Task: estimate the GGA-PBEsol result for a Ni2MnW(1 0 0) slab [I4/mmm, no. 139] (5.3 Å film).
Answer: mean NN distance 2.473 Å, slab thickness d between the centres of the outermost atoms 3.881 Å and shortest interatomic distance 2.420 Å

Q: What does GGA-PBEsol give for a Ni5Co(1 1 0) slab [P4/mmm, no. 123] (3.5 Å film)?
A: The mean NN distance is 2.351 Å, the slab thickness d between the centres of the outermost atoms is 1.621 Å and the shortest interatomic distance is 2.312 Å.

Task: estimate the r²SCAN result for a CuNiCa2(11-20) slab [R3m, no. 160] (8.1 Å film).
Answer: mean NN distance 2.581 Å, slab thickness d between the centres of the outermost atoms 6.123 Å and shortest interatomic distance 2.283 Å

Q: What does GGA-PBEsol give for a TiAl2SrO6(1 0 0) slab [C2/c, no. 15] (7.8 Å film)?
A: The mean NN distance is 1.847 Å, the slab thickness d between the centres of the outermost atoms is 6.202 Å and the shortest interatomic distance is 1.743 Å.

Q: What does HSE give for an AlSiO3(10-10) slab [P-31m, no. 162] (8.2 Å film)?
A: The mean NN distance is 1.692 Å, the slab thickness d between the centres of the outermost atoms is 6.834 Å and the shortest interatomic distance is 1.641 Å.

Task: estimate the r2SCAN+rVV10 result for a sheet of CrPS3Te [C2/m] (1 layer).
Answer: mean NN distance 2.173 Å, vertical distance between the top and bottom atoms 3.634 Å, unit-cell parameter a 7.584 Å and cell parameter along the b axis 11.77 Å

Q: What does r²SCAN give for a LaSeF(11-20) slab [P6_3/mmc, no. 194] (4.2 Å film)?
A: The mean NN distance is 2.542 Å, the slab thickness d between the centres of the outermost atoms is 2.696 Å and the shortest interatomic distance is 2.301 Å.

Task: estimate the r²SCAN result for an Al6Ga2Co(0 1 0) slab [Immm, no. 71] (11.9 Å film).
Answer: mean NN distance 2.420 Å, slab thickness d between the centres of the outermost atoms 11.45 Å and shortest interatomic distance 2.335 Å

Task: estimate the HSE result for the (010) surface of LuSeO3F [P21/m] (6.9 Å film).
Answer: mean NN distance 1.850 Å, slab thickness d between the centres of the outermost atoms 5.780 Å and shortest interatomic distance 1.682 Å

Q: What does GGA-PBEsol give for the (11-20) surface of RbCeSe2 [R-3m] (4.3 Å film)?
A: The mean NN distance is 2.938 Å, the slab thickness d between the centres of the outermost atoms is 2.519 Å and the shortest interatomic distance is 2.778 Å.

Task: estimate the GGA-PBEsol result for a (001) surface slab of AgBS2 (about 9 Å thick (on the ordered crystal's own axes), with Se for the outermost S).
Answer: mean NN distance 2.006 Å, vertical distance between the top and bottom atoms 8.912 Å and nearest-neighbour separation between a substitutional atom and the host film 1.879 Å

Q: What does r²SCAN give for a ZnCo2Hf2(1 0 0) slab [Immm, no. 71] (8.0 Å film)?
A: The mean NN distance is 2.426 Å, the slab thickness d between the centres of the outermost atoms is 6.253 Å and the shortest interatomic distance is 2.250 Å.

Task: estimate the GGA-PBEsol result for a (100) surface slab of CrP2 (about 7 Å thick, with W for the outermost Cr).
Answer: mean NN distance 2.346 Å, vertical distance between the top and bottom atoms 5.672 Å and nearest-neighbour separation between a substitutional atom and the host film 2.391 Å

Task: estimate the r²SCAN result for a TaScO4(0 0 1) slab [P2_1, no. 4] (15.4 Å film).
Answer: mean NN distance 2.000 Å, slab thickness d between the centres of the outermost atoms 14.59 Å and shortest interatomic distance 1.939 Å

Q: What does r²SCAN give for the (100) surface of Hg2ZnSTe2 [I-4m2] (10.9 Å film)?
A: The mean NN distance is 2.587 Å, the slab thickness d between the centres of the outermost atoms is 9.545 Å and the shortest interatomic distance is 2.485 Å.

Q: What does r²SCAN give for the (100) surface of Ba2Sr3Pd [Immm] (8.8 Å film)?
A: The mean NN distance is 3.440 Å, the slab thickness d between the centres of the outermost atoms is 6.872 Å and the shortest interatomic distance is 2.955 Å.